Calculated properties

Ta8Nb5 in P-1 was studied in DFT (PBEsol), where its lowest optical-branch frequency at the BZ center (negative for an imaginary mode) equals 72.68 cm-1.
Within hybrid DFT (HSE06), a thin film exposing the (10-11) face of Mn3Sn2 (thickness ≈ 9 Å, Pb substituted for the outermost Sn) (remark: doubtful: the result may owe much to the strain of another method's geometry) is found to have a work function of 4.28 eV.